Calculated properties

Calculations on the band of the antisymmetric N-H stretch of NH2 bonded to Si (one mode per cell) at the reacting site after the step NH3(g) → NH2* + H* (at two bonded surface atoms (bare Si and bare Si)) on otherwise hydrogen-terminated Si(110) surface (supercell cross-section 1.3 nm²) with PBEsol (remark: the product may have lower forms) yield a ⟨d⟩ of the stretching bonds of 1.023 Å. With r2SCAN+rVV10, we obtain for the band of the C-C stretch of CH bonded to two C and Hf (mixed with the rock of CH3 bonded to N; skeletal bend at Hf bonded to five C, two N and O; the lower in wavenumber of 2 such; one mode per cell) at the reacting site before the step O-Hf(C5H5)(NMe2)2* → O-HfH(C5H5)(NMe2)* + MeN=CH2 (earlier: HfCp(NMe2)3 binds at O-H and loses NMe2 as HNMe2) on (101) surface of α-cristobalite SiO2 with 4.9 Q³ silanols/nm² (supercell cross-section 1.6 nm²) a ⟨d⟩ of the stretching bonds of 1.416 Å, a longitudinal interatomic force constant (Cartesian IFC) of the bond of 29.0 eV/Å² and a fraction of the band's vibrational character from the assigned motion of 47 %.